Q: What does phonons alone in PBEsol, at 300 K give for BaPd2Al2 (I4/mmm)?
A: The electron MFP at 300 K is 8.5 nm.

Q: What does r2SCAN+rVV10 give for orthorhombic K2TiP2 (#72)?
A: The volume per atom is 28.7 Å³/atom.